First-principles data

initially bare MgO(100), then modified (O replaced by 2 F: 0.7 per nm²), recoil ejection of F from the surface, kick along the outward normal to the F atom, which has 5 F-Mg bonds to the surface and lies 1.86 Å below the highest atom, 1.41 nm² cell at 0 K, one trajectory after a recoil of 15.3 eV / r2SCAN molecular dynamics / maximum attractive force on the departing F atom 6.43 eV/Å / outward normal displacement of F at peak force 1.07 Å / emission angle with respect to the normal at the moment the fluorine escapes the surface 43 degrees / lateral KE of the ejected F as it comes clear 2.39 eV / lattice kinetic energy as the departing F atom clears the slab 1.53 eV / maximum substrate atom displacement at the moment of F escape 1.50 Å
Mo(110), with half a layer of O in threefold hollows (2×1), then modified (added F: 7.2 per nm²), recoil ejection of F from the surface, PKA: F with 3 F–Mo bonds to the surface, depth from topmost atom: 0.02 Å, E_PKA = 5.287 eV, direction: outward normal, cell: 1.12 nm², temperature: 0 K, one trajectory / r2SCAN molecular dynamics / maximum attractive force on the departing F atom 2.97 eV/Å / outward normal displacement of F at peak force 0.54 Å / emission angle with respect to the normal at the moment the fluorine escapes the surface 7 degrees / lateral KE of the ejected F as it comes clear 0.01 eV / lattice kinetic energy as the departing F atom clears the slab 0.21 eV / maximum substrate atom displacement at the moment of F escape 0.21 Å